| Compound | Space group | System | Theory | Remark | Result |
|---|---|---|---|---|---|
| In-Ga-O in the amorphous phase (In:Ga at. ratio 2:1) | - | O atom (bonded to 1 In and 2 Ga at 1.87 to 2.17 Å), sample 5, generated by quenching, no defect introduced | HSE06 on r2SCAN geometries | such values missed their lab check; a learned potential made the glass | quadrupole coupling C_Q of ¹⁷O 5.41 MHz |
| gaseous CoCp(CO)(SMe2)⁺ | - | cation of: carbonyl(cyclopentadienyl)(dimethyl sulfide)cobalt | ωB97M-V//ωB97X-D3(BJ) | - | ground-state spin multiplicity 2 |
| α-cristobalite SiO2(101) surface with 4.9 single silanol groups per nm² | - | band of the O-C stretch of CH2 bonded to C and O (mixed with the C-C stretch of CH3 bonded to C; one mode per cell) at the reacting site after the step O-H* + SiMe3(OEt) → O-SiMe2(OEt)* + CH4, supercell cross-section 1.6 nm² | PBEsol | the product may have lower forms | mean length of the stretching bonds 1.448 Å |
| gas-phase abstraction Si(CH3)3(N(CH3)2) + CF3 → Si(CH2)(CH3)2(N(CH3)2) + CHF3 | - | - | PBE0-D3(BJ)//ωB97X-D3(BJ) | the same calculation in ωB97M-V missed its lab check on activation energies | activation enthalpy at 298 K (from separated reactants, doublet path) 21.3 kJ/mol |
| cubic SrTiO3 (Pm-3m) doped with W on 6.25% of the Ti sites (1.0×10²¹ cm⁻³) | - | non-SOC calculation, ordered array of neutral impurities, host at its undoped r2SCAN lattice constants | r2SCAN | not checked against measurements | shift on doping of the lowest level into which the conduction band edge splits -0.045 eV; spectral weight of the lowest level into which the conduction band edge splits 82 %; shift on doping of the second-lowest level into which the conduction band edge splits 0.202 eV; spectral weight of the second-lowest level into which the conduction band edge splits 16 % |
| extra germanium atom in an interstitial position near the boundary between HfO2/SiO2 and the (001) face of Si0.75Ge0.25 strained to match silicon | - | 0.9 Å into the Si0.75Ge0.25 from interface 4, the lower (001) face of Si0.75Ge0.25 against SiO2, bonded to 3 O at charge +2, bonded to 2 Si at charge -1 | TASK | one site in one model; one charge is only metastable; its depth differs with its charge; the same calculation in HSE06 missed its lab check | transition level above valence band of Si0.75Ge0.25 (+2/+1) -0.57 eV; transition level above valence band of Si0.75Ge0.25 (+2/0) -0.46 eV |
| silicon carbodiimide nitride | Aea2, no. 41 | Pt_{Si} | HSE06 | - | zero phonon line (hole capture at charge -2) 3.51 eV; relaxation energy (hole capture at charge -2) 0.76 eV; mean phonon energy (hole capture at charge -2) 90 meV; classical barrier to nonradiative capture (hole capture at charge -2) 2.50 eV; emission peak if radiative (hole capture at charge -2) 2.75 eV; emission width at 300 K (hole capture at charge -2) 0.63 eV |
| clean 4H-SiC(11-20) surface | - | surface Si atom (bonded to 3 C, and to Cl of the adsorbate; 0.1 Å below the adsorbate-free surface's top heavy atom; Si-C 1.78 to 1.87 Å, Si-adsorbate Cl 2.21 Å) beside intact adsorbed HfCl4, surface coverage 0.93 nm⁻² | HSE06 ΔSCF on r2SCAN+rVV10 geometries | its lab check passed, but had no case like this | core-level Si 2p3/2 binding energy (from the vacuum level of the adsorbate-free surface, calibrated to one measured line) 106.33 eV; core-level Si 2p3/2 binding-energy shift (relative to the substrate's own line) 0.77 eV |
| amorphous In-Ga-Zn oxide (In:Ga:Zn = 3:2:1) | - | O atom (neighbours Ga at 1.85 Å (which has 4 O), Ga at 1.97 Å (5 O), In at 2.25 Å (6 O), In at 2.63 Å (6 O)), defect-free, quenched sample 3, 1 eV broadening, energy scale calibrated to ZnO's measured peak | r2SCAN with half a core hole | not checked against measurements; a learned potential made the glass | peak cross-section of the O K-edge absorption (1st of 2 peaks) 1.20 Mb; peak cross-section of the O K-edge absorption (2nd of 2 peaks) 0.92 Mb |
| amorphous In2O3 | - | O atom (bonded to 4 In; 3.32 Å from the defect) at two interstitial H from a split H2 (charge 0; as one H on metal and a hydroxyl; the metals nearest to either H are In at 1.9 Å, In at 2.1 Å, In at 2.6 Å, In at 2.6 Å and In at 3.1 Å) | r2SCAN | not checked against measurements; a learned potential made the glass; includes a lasting rearrangement of the glass; with the core hole its sign may differ | initial-state O 1s binding-energy shift (relative to its element's mean in the defect-free film) -0.01 eV; initial-state O 1s binding-energy shift (relative to the same atom without the defect) -0.06 eV |
| step HCHO* → CH2* + O* on TMM-precovered Ru(0001) (2.9 TMM/nm²) | - | 1.02 nm² cell, tmm: trimethylenemethane | rev-vdW-DF2 | this method missed its lab check on clean surfaces' barriers | activation barrier from the adsorbed reactant 1.09 eV; reverse activation barrier from the separately adsorbed products 2.00 eV; energy of the transition state less that on the clean surface, both relative to the gas 0.56 eV |
| non-crystalline MgSiO3 | - | one Ne atom, at one cell's bottleneck, in a ring of 1 Mg, 4 Si and 5 O atoms, centred 1.77 Å from the nearest atom of the undisturbed glass, closest contact Ne to O 2.28 Å | rev-vdW-DF2 on r2SCAN+rVV10 geometries | not checked against measurements; a learned potential made the glass | barrier to permeation (highest point of the easiest path through the glass, relative to the free gas) 1.90 eV; barrier to diffusion (highest point of the easiest path through the glass, relative to the lowest site) 1.83 eV |